Computed values

Within r2SCAN meta-GGA, OsBiO4 in P2/c, No. 13 is found to have a largest atomic magnetic moment of 1.09 Bohr magnetons and a magnetisation μ0M of 0.00 T.
rock-salt YSb in Fm-3m was studied in r2SCAN+rVV10, where its transport spin polarization (negative if minority spins dominate) equals 0.0 %.
Within r2SCAN meta-GGA, PtGdGe in Pnma, No. 62 is found to have a crystallographic density Dx of 11.89 g/cm3, a cohesive energy (E_coh) of 5.70 eV per atom and a density of states at the Fermi level of 0.44 per eV per atom.
Within r2SCAN+rVV10, tsumoite (BiTe) is found to have a net magnetization of 0.00 μ_B/atom.
BaPt2Zn3 in P6/mmm (no spin) was studied in r2SCAN meta-GGA, where its ΔEf equals -0.60 eV per atom.
InLi3K2Te4 in Ibam, No. 72 was studied in HSEsol, where its calculated electronic band gap equals 2.40 eV.
WSrBa2O6 in C2/m, No. 12 was studied in HSE06 hybrid DFT, where its calculated smallest valence-to-conduction band separation at the same k-point equals 4.45 eV and its calculated energy gap including spin-orbit interaction equals 4.30 eV.
AlKRb2F6 in P-3m1, No. 164 was studied in HSE06 hybrid DFT, where its net magnetization equals 0.00 μ_B/atom.
Within r2SCAN meta-GGA, PdSr2Sb in Fm-3m, No. 225 is found to have a volume per atom of 29.1 Å3/atom.
Within HSE06 hybrid DFT, zinc-blende MnSe in F-43m, No. 216 is found to have a largest atomic magnetic moment of 4.40 Bohr magnetons, a magnetisation μ0M of 0.00 T and an energy gain of the FM state over the most stable alternative spin configuration of -83 meV per magnetic atom.
Within r2SCAN+rVV10, Ga2S3O10F4 in P1, No. 1 is found to have a net magnetization of 0.00 μ_B/atom.
Cu2YbSi2 in I4/mmm, No. 139 was studied in r2SCAN meta-GGA, where its net magnetization equals 0.00 μ_B/atom.
2H-ZnS was studied in an optimally tuned hybrid (PBE-based), where its tuned short-range exact-exchange mixing parameter equals 31.7 % and its WF spread Ω for the orbital used to tune the hybrid equals 1.99 Å².
Within r2SCAN meta-GGA, RhHfGe in F-43m, No. 216 is found to have a crystallographic density Dx of 10.48 g/cm3, an energy above the lowest-energy combination of other phases of 173 meV atom⁻¹, a cohesive energy (E_coh) of 5.99 eV per atom and a density of states at the Fermi level of 1.21 per eV per atom.
Within r2SCAN meta-GGA, double perovskite LuBa2SbO6 is found to have a −ΔE_rxn for CO2 uptake of 1.41 eV per molecule and a relative mass taken up as CO2 in the first step of 11.0 %.
Cr2S3 in Fddd, No. 70 was studied in DFT (PBE), where its crystallographic density Dx equals 3.79 g/cm3, its energy above the lowest-energy combination of other phases equals 47 meV atom⁻¹ and its cohesive energy (E_coh) equals 4.17 eV per atom. When Cr2S3 (phase not stated) is measured, the cohesive energy is 4.05 eV per atom (heats of formation). When Cr2S3 (rhombohedral, R-3) is measured, the density is 3.92 g/cm³ (theoretical density).
Na2ZnH4 in I-42d was studied in r2SCAN meta-GGA, where its ΔEf equals -0.22 eV per atom.
Within r2SCAN+rVV10, VBeZnN3 in Cc, No. 9 is found to have a crystallographic density Dx of 4.68 g/cm3, an energy above the lowest-energy combination of other phases of 31 meV atom⁻¹ and a cohesive energy (E_coh) of 5.03 eV per atom.
Within r2SCAN+rVV10, S in P3_121, No. 152 is found to have a crystallographic density Dx of 2.15 g/cm3 and a cohesive energy (E_coh) of 3.03 eV per atom. Measurements on S (Fddd) find a cohesive energy of 277 kJ/mol (atomization enthalpy at 298 K). Measurements on S (S8 molecular solid, Fddd) find a density of 2.07 g/cm³ (298 K).
TiAlKO4 in P31c, No. 159 was studied in r2SCAN meta-GGA, where its crystallographic density Dx equals 2.58 g/cm3 and its cohesive energy (E_coh) equals 5.98 eV per atom.
AlLiS2 in Pna2_1, No. 33 (start: r²SCAN) was studied in GW (G0W0 from r2SCAN), where its calculated electronic band gap equals 6.31 eV.
NiLa2O3F2 in Cccm, No. 66 was studied in r2SCAN+U, where its largest atomic magnetic moment equals 1.67 Bohr magnetons, its magnetisation μ0M equals 0.00 T and its energy gain of the FM state over the most stable alternative spin configuration equals -81 meV per magnetic atom.
V2Fe3CoO10 in C2, No. 5 was studied in r2SCAN+U, where its largest atomic magnetic moment equals 3.96 Bohr magnetons, its magnetisation μ0M equals 0.00 T and its energy gain of the FM state over the most stable alternative spin configuration equals -75 meV per magnetic atom.
Within r2SCAN meta-GGA, FeScP in Pnma, No. 62 is found to have a ΔEf of -1.07 eV per atom.